Calculated properties

[DFT (PBE)] half-Heusler MgPtSb (F-43m), (110) surface, 9.0 Å film: surface energy = 0.86 J/m2
[DFT (PBE)] CdSiN2 (R3m, #160), (11-20) face, 7.8 Å film (remark: doubtful: it includes the strain energy of another functional's geometry): surface energy = 0.21 J/m2